Simulation summary

r2SCAN meta-GGA run on InGaZnO4 with an amorphous structure, O atom (bonded to 2 Ga and 2 Zn; 3.41 Å from the defect) at an O vacancy holding two H (charge 0; as two H on metals; the missing O was bonded to 2 Ga and 1 Zn; nearest metals Ga at 1.9 Å, Zn at 2.1 Å, Ga at 2.5 Å, Ga at 3.1 Å and Zn at 3.4 Å) (remark: not checked against measurements; a learned potential made the glass; with the core hole its sign may differ) finished: initial-state chemical shift of the O 1s binding energy from its mean in the defect-free film = 1.03 eV, O 1s binding energy shift in the initial-state approximation, relative to the same atom without the defect = 0.33 eV